According to DFT-HSE06, O interstitial in amorphous In-Ga-Zn-O (In:Ga:Zn = 3:1:2) (remark: a learned potential made the glass; not checked against measurements; it may sooner change its charge at most sites; a lower hop is often missed) has a standard deviation over sites of the lowest single-hop barrier (charge 0, the O-O bond passes to another pair of O) of 0.24 eV.

At the B3LYP-D4/C-PCM level, the first transition state in the aqueous cleavage of the Si-Si bond of SiHF-Si on an edge of a ten-atom cage cut from silicon and capped with H, as on a (100) face (a cluster model of silicon) by water (helped by NH3) (3 further explicit waters, etchant at 1 mol/L, associative path; at this point: Si-O forms and H transfer) shows a distance between the central Si and the leaving Si of 2.354 Å, an imaginary frequency (absolute value) of 833 cm^-1, a bond-forming Si–O distance of 1.988 Å and a ∠(forming bond, bond to LG) of 91 °.

According to DFT-r2SCAN, the Cu_Ga–O_As pair in cubic gallium(III) arsenide (charge -1, atom: As with 1 Cu at 2.30 Å and 3 Ga at 2.41 to 2.43 Å, 2.3 Å from the defect) has a QTAIM atomic charge of As in the ground state of -0.61 e and a change in As Bader charge relative to the perfect crystal of 0.06 e.

At the optB88-vdW//rev-vdW-DF2 level, the dissociation of adsorbed CH3CH2OH into adsorbed CH3CH2O and H on CH2CHCH2-precovered Mo(110) (2.7 CH2CHCH2 per nm²) (simulation cell of 1.12 nm² in the surface plane) (remark: not checked against measurements) shows a reaction energy with each species adsorbed separately of -1.60 eV.

According to harmonic transition-state theory on rev-vdW-DF2, the dissociation of adsorbed CH3CH2I to adsorbed CH3CHI and H on Ir(111) with 3.1 preadsorbed acetylacetonate ligands per nm² (1.61 nm² cell, acac: acetylacetonate) (remark: this method missed its lab check on clean surfaces' barriers; the layer has a lower arrangement that the search missed; the layer rearranges into a higher form than its reference, and a lower one may exist; the search may have missed a lower arrangement of the layer) has a log10(k_1/s⁻¹), forward step, T = 200 °C of -8.6, a log10(k_1/s⁻¹), forward step, T = 300 °C of -5.1, a log10(k_1/s⁻¹), forward step, T = 400 °C of -2.6 and a base-10 logarithm of the reaction probability per incident gas molecule at 300 °C, if not blocked by the layer of -18.6.

At the DFT-r2SCAN level, the V_Nb–He complex in niobium trialuminide (NbAl3) (space group I4/mmm, No. 139) (He at a site neighboring 12 Al) (remark: not checked against measurements) shows a binding energy of interstitial helium to the vacancy excluding ZPE (positive for attraction) of 2.89 eV and a vacancy trapping energy of interstitial helium with zero-point correction (positive when trapping is favorable) of 2.92 eV.

At the DFT-PBEsol level, perovskite BaZrO3 with 2 interstitial H and 1 Ba vacancy in 8 formula units (lowest arrangement found, stress-free, space group Pmm2, pseudocubic axes a ≤ b ≤ c) (remark: the same calculation in r2SCAN+rVV10 missed its lab check) shows a soft-mode frequency along the a axis of 171 cm^-1, a soft-mode frequency (E ∥ b) of 123 cm^-1, a soft-mode frequency (E ∥ c) of 95 cm^-1, a proportion of the ionic dielectric response along a arising from the soft phonon of 0.17, a fraction of the b-axis ionic permittivity due to the soft mode of 0.13 and a fraction of the c-axis ionic permittivity due to the soft mode of 0.25.

According to r2SCAN+rVV10, Cl/RuAl(110) with 16.0 Cl atoms nm⁻² adsorbed on the originally clean surface (lateral cell area of 1.00 nm²) (remark: a rebuilt layer, which a real surface needn't reach; r2SCAN+rVV10's magnetism here may be an artefact) has a ⟨q_Bader⟩ before modification, surface Ru sites taking up 1 added Cl of -1.83 e, a mean Bader charge of surface Ru bonded to 1 added Cl, after modification of -0.75 e, a d_bb(Ru–Al), mean over intact back bonds, before modification, surface Ru bonded to 1 added Cl of 2.577 Å and a final mean length of surviving Ru–Al back bonds at surface Ru coordinated by 1 added Cl of 2.631 Å.

According to HSE06 ΔSCF, a Hf atom (bonded to 6 O at 1.99 to 2.59 Å and 1 H at 2.03 Å; bonded to the added H; 0.8 Å into the orthorhombic Hf0.5Zr0.5O2 from the interface) at an O vacancy with added 2 H (charge +2; at the interface) in a stack of orthorhombic Hf0.5Zr0.5O2(100) slab supported on non-crystalline SiO2 (remark: atoms' shifts narrowly missed their lab check; one small model of the interface; the alloy is an ordered stand-in; the frozen core made Hf's shifts 21% too large in test molecules) has a Hf 4f CLS vs. the same atom with the defect absent of 0.38 eV.

At the ωB97M-V/C-PCM//B3LYP-D4 level, the aqueous cleavage of the Si-O bond of Si(CH3)2-O in the ring Si(CH3)2O(SiH2O)3 (a cluster model of a low-k organosilicate) by F⁻ (with 3 extra explicit water molecules and 1 M etchant, via an associative route) (remark: this method missed its lab check) shows an effective activation Gibbs energy at 25 °C (maximum rise above the lowest preceding minimum, reactants included) of 77.2 kJ mol⁻¹ and a log10(k_Eyring/s⁻¹) per bond at 25 °C with 1 mol/L etchant of -0.7.

At the r2SCAN+rVV10 level, Ta(NtBu)(NEt2)3 adsorbed on Si(110), with one H on each top Si atom (molecular adsorbate, areal density 0.60 nm⁻²) shows a net charge of the adsorbed species by Bader partitioning of -0.02 e and a ΔE_vac on adsorption of -0.18 eV.

According to DFT-r2SCAN, Zn-Ti co-doped h-BN-like AlN (8.33% Zn, 8.33% Ti of cation sites), constrained to be planar (Al40Zn4Ti4N48 SQS supercell, one configuration, coherent with wurtzite (0001) at +2% biaxial strain) (remark: not checked against measurements) has a total energy relative to the wurtzite-structure film of 229.6 meV per formula unit.

According to DFT-HSE06, F on O's site next to Ga on Al's site in theta-Al2O3 (space group C2/m) (in its lowest form at each charge) (remark: not checked against measurements) has a formation enthalpy change ΔH_f of the defect (q = -1, E_F = E_VBM) at -1.5% hydrostatic volumetric strain of 139 meV, a formation enthalpy change ΔH_f of the defect (q = -1, E_F = E_VBM) at +1.5% hydrostatic volumetric strain of -141 meV, a formation energy at -2% (001) biaxial strain relative to the unstrained crystal, charge state -1, Fermi level at the valence band maximum of 280 meV, a formation energy at +2% (001) biaxial strain relative to the unstrained crystal, charge state -1, Fermi level at the valence band maximum of -280 meV, a formation energy change ΔE_form at the VBM for defect charge -1 (uniaxial stress ∥ [100], -1% strain) of 39 meV and a formation energy change ΔE_form at the VBM for defect charge -1 (uniaxial stress ∥ [100], +1% strain) of -31 meV.

At the LAK ΔSCF on r2SCAN geometries level, a metal with a share of the trapped electrons at interstitial H (charge -1; with two electrons trapped on metals) in amorphous In-Ga oxide (In:Ga = 1:5) (remark: not checked against measurements; a learned potential made the glass; without the cell's charged background, about 0.2 eV higher per unit of positive charge; some sites may ionize in a larger cell; some sites aren't minima in HSE06; most sites include a lasting rearrangement of the glass; most sites are probably less stable than at charge +1) shows an avg. ΔBE(Ga 2p) (35 Ga sites, vs. mean Ga BE of the defect-free film) of -0.54 eV, a min. ΔBE(Ga 2p) (35 Ga sites, vs. mean Ga BE of the defect-free film) of -1.42 eV, a shift in Ga 2p core-electron binding energy (ΔCEBE) from the Ga average of the film without defects, maximum of 35 gallium sites of -0.06 eV, a mean Ga 2p core-level binding-energy shift over the 32 sites bonded to 3 O (relative to the Ga mean in the defect-free film) of -0.56 eV and a mean Ga 2p core-level binding-energy shift over the 3 sites bonded to 4 O (relative to the Ga mean in the defect-free film) of -0.37 eV.

At the RPBE//rev-vdW-DF2 level, the reaction HfH(NH2)CpCl2* → HfH(NH2)CpCl* + Cl* on Hf/N-terminated HfN(100) (remark: this method puts whole depositions too far uphill) shows a reaction energy with each species adsorbed separately of -0.32 eV.

At the HSE06 + transition-state theory with r2SCAN prefactors level, interstitial H in amorphous In-Ga-Zn oxide (In:Ga:Zn = 5:1:3) (168-atom sample no. 4) (remark: a learned potential made the glass; the activation energy is too high, to judge by measurements) shows an activation energy E_a for diffusion of the defect with charge +1 between 100 and 400 °C of 1.02 eV and a log10 of the diffusion pre-exponential factor D_0 in cm²/s, charge state +1, 100 to 400 °C of -3.2.

According to DFT-HSE06, the C_O–Nb_Hf pair in monoclinic hafnia (charge 0, spin 1/2, on the O site with 4 Hf at a mean 2.20 Å, about C1 symmetry, nucleus: O with 3 Hf at 2.12 to 2.26 Å and 1 Nb at 2.30 Å, 2.61 Å from the atom with the most spin) (remark: this charge is never the stable one) has an isotropic ¹⁷O hyperfine constant A_iso of -16.0 MHz, an A_dip(¹⁷O) (A∥ = A_iso + 2A_dip) of -4.75 MHz, a C_Q(¹⁷O) of -1.51 MHz, an asymmetry parameter η of 0.49, a spin-up minus spin-down electron count in the atom's Voronoi cell of 0.030 electrons and an integrated s spin density inside the atomic PAW sphere of 0.002 electrons.

According to DD-RSH-CAM, the Fe_i defect in α-quartz germania (space group P3121, No. 152) (remark: a lower state may be missing; less sure for a partly filled d or f shell; a charge may not be stable; the carriers may be the host's own; the host's gap may be too wide; this method missed its lab check) has an ε(+4/+3) − E_v of 0.14 eV and an E_c − ε(+4/+3) of 8.24 eV.

At the HSE06 on r2SCAN geometries level, an O atom (bonded to 2 In and 1 Ga at 1.79 to 2.14 Å) in amorphous In-Ga-Zn oxide (In:Ga:Zn = 4:1:1) (defect-free, quenched sample 7) (remark: such values missed their lab check; a learned potential made the glass) shows an oxygen-17 quadrupolar coupling C_Q of 5.65 MHz.

According to HSE06 at r2SCAN's lattice, the Li_Al–Si_Al pair in wurtzite aluminum nitride (defect charge -1, C1 point symmetry) has a defect bond length d_Si-N (shortest) of 1.706 Å.

At the harmonic transition-state theory on RPBE//rev-vdW-DF2 level, the reaction Si3H8* → SiH3SiH2* + SiH3* on Si-terminated PtSi(011) (axes b < a < c) precovered with 3.8 CH3 per nm² (simulation cell of 1.58 nm² in the surface plane) shows a 300 °C reverse rate constant per site at unit coverages, log10(k/s⁻¹) of -6.2 and a base-10 logarithm of the reaction probability per incident gas molecule at 300 °C, if not blocked by the layer of -15.9.

At the LAK on r2SCAN geometries level, an O atom (bonded to 2 Ga and 1 Zn; 2.86 Å from the defect) at an O vacancy holding one H (charge +1; as H on metal; the missing O was bonded to 3 Ga; nearest metals Ga at 1.9 Å, Ga at 2.0 Å, Ga at 2.1 Å, Ga at 3.0 Å and Ga at 3.5 Å) in amorphous Ga-Zn oxide (Ga:Zn = 5:1) (remark: such values missed their lab check; a learned potential made the glass) shows an oxygen-17 quadrupolar coupling C_Q of 5.48 MHz.

At the PBEsol ΔSCF on r2SCAN+rVV10 geometries level, a surface Cl atom (bonded to Ga of the adsorbate; 0.7 Å below the adsorbate-free surface's top heavy atom) beside reacted GaMe3 (split into C2H6ClGa (with Cl from the slab, on Cl) and CH3 (on Ge)) on chlorine-passivated Si0.5Ge0.5(100)-2×1 surface (one Cl on each dimer atom) (at a coverage of 0.82/nm²) (remark: its lab check passed, but had no case like this; one random arrangement of the alloy; other products may be lower) shows a Cl 2p3/2 core ionization energy (relative to the vacuum level of the surface with no adsorbate, calibrated using one experimental peak) of 203.79 eV.

At the DFT (LDA) level, rock salt Al0.67Sc0.33N with As on 4.17% of the anion sites (fully relaxed, single Al32Sc16N46As2 SQS) (remark: the same calculation in r2SCAN+rVV10 missed its lab check) shows a relative energy (wurtzite phase = 0) of 102.8 meV per formula unit.

According to PBEsol on rescaled r2SCAN geometries, a freestanding 1.13-nm-thick (112)-oriented thin film of niobium arsenide (NbAs) (space group I41md, No. 109) (thickness: 10 atomic layers, termination: asymmetric (Nb on top), adsorbate: N (ordered, top side only), coverage: 3.2 atoms/nm²) (remark: not checked against measurements) has an E_ads per N atom (vs. ½ N2, negative = exothermic, ZPE excluded) of -1.29 eV.

According to r2SCAN+rVV10, a near-interface O dangling-bond defect (O bonded to two Al) with additional H in a-Al2O3/monolayer MoS2 (a-Al2O3 side of interface 1, d = 1.3 Å) (remark: one site in one model; the defect moves or rebonds away from this site; a lower structure may be missing; not checked against measurements) has a passivation energy relative to a free H atom (positive for binding), mid-gap Fermi level of monolayer MoS2 of 4.22 eV and an energy to remove the bound H as a free atom, with E_F at the CBM of monolayer MoS2 of 3.35 eV.

According to HSE06 on r2SCAN geometries, ZnTe (F-43m) with 6.25% of the Te atoms replaced by Br (1.1×10²¹ cm⁻³) (periodic doping, neutral charge state, lattice vectors held at pristine r2SCAN+rVV10 values, SOC off) (remark: not checked against measurements) has a free electrons per dopant of 1 and a calculated bandgap of the undoped material of 2.283 eV.

According to DD-PBE0 on HSE06 geometries, the Al_Si–V_O pair in zircon-type hafnium orthosilicate (charge 0, spin 1/2, about Cs symmetry, nucleus: O with 1 Al at 1.72 Å and 2 Hf at 2.04 to 2.20 Å, 1.72 Å from the atom with the most spin, mean of 2 alike) has an isotropic ¹⁷O hyperfine constant A_iso of -14.6 MHz, an A_dip(¹⁷O) (A∥ = A_iso + 2A_dip) of -3.80 MHz, a C_Q(¹⁷O) of 1.65 MHz and a spin-up minus spin-down electron count in the atom's Voronoi cell of 0.023 electrons.

At the DFT-r2SCAN level, the Sn_Ga–F_i pair in hexagonal gallium(III) nitride (charge 0, Cs symmetry, local vibrational mode: the 4th highest of 6, mainly a stretch of Sn-F, in a phonon gap) (remark: its lab check passed, but had no case like this) shows a harmonic vibrational wavenumber of 466 cm^-1.

At the RPBE level, Ni3Sn4 intermetallic (space group C2/m, No. 12) (Ni3Sn4-type, b < c < a setting, monoclinic angle β = 105°, [001] uniaxial tension under relaxed lateral and shear stresses) shows a true tensile stress at 10.6% strain of 5.29 GPa, a true tensile stress at 11.2% strain of 4.90 GPa and a true tensile stress at 12.5% strain of 1.52 GPa.

According to G0W0@ωB97X-D3(BJ)//ωB97X-D3(BJ), gaseous TaF5(OMe2) (name: (dimethyl ether)pentafluorotantalum) (remark: not checked against measurements) has an E_B of occupied level 13 (numbered from the HOMO, degenerate levels grouped) of 18.1 eV, an E_B of occupied level 14 (numbered from the HOMO, degenerate levels grouped) of 18.6 eV, an E_B of occupied level 15 (numbered from the HOMO, degenerate levels grouped) of 23.0 eV, an E_B of occupied level 16 (numbered from the HOMO, degenerate levels grouped) of 25.1 eV, an E_B of occupied level 17 (numbered from the HOMO, degenerate levels grouped) of 34.0 eV and an E_B of occupied level 18 (numbered from the HOMO, degenerate levels grouped) of 35.6 eV.

According to LAK ΔSCF on r2SCAN geometries, an In atom (with a share of the trapped electrons; neighbours O at 2.08, 2.09, 2.13 and 2.33 Å; nearest metal In at 2.89 Å; 1.95 Å from the defect) at an O vacancy with one H 3.3 Å away (charge -1; as H on metal; the missing O was bonded to 3 In and 1 Zn; the metals nearest to the vacant site are In at 1.8 Å, In at 1.9 Å, In at 2.0 Å, In at 3.4 Å and In at 3.5 Å) in In-Zn-O in the amorphous phase (In:Zn at. ratio 2:1) (remark: not checked against measurements; a learned potential made the glass; metals trap two of the electrons, and in HSE06 such forms are almost never as stable as charge +1; without the cell's charged background, about 0.2 eV higher per unit of positive charge) has an indium 3d core-level binding energy minus its mean value in the film without defects of -0.40 eV.